Calculated properties

Formula	System	Theory	Result
clean (1̄11) facet of m-HfO₂	ligand transfer O* + NbF5 → O-NbF4* + F*, which hands F to a top Hf atom (originally bonded to 6 O), surface unit cell of 1.31 nm²	r2SCAN+rVV10	Bader charge of the reacting Hf atom at the transition state 2.76 e; Bader charge of the reacting O atom at the transition state -1.15 e; Bader charge of the reacting Nb atom at the transition state 3.00 e; Bader charge of the reacting F atom at the transition state -0.74 e
α-cristobalite SiO₂(101) terminated by 4.9 non-geminal single silanol groups per nm²	reaction O-Hf(NEtMe)3* + MeNH2 → O-Hf(NHMe)(NEtMe)2* + HNEtMe (co-reactant's ligand exchange; following O-H* + Hf(NEtMe)4 → O-Hf(NEtMe)3* + HNEtMe; the grafted Hf is bonded to one O and one OH of the surface), surface cell area 1.63 nm²	r2SCAN+rVV10	Bader charge of the reacting Hf atom at the transition state 2.52 e; Bader charge of the reacting H atom at the transition state 0.48 e